Ra₃In₂O₅Cl₂ (I4/mmm) | HSE | computed least direct gap 3.28 eV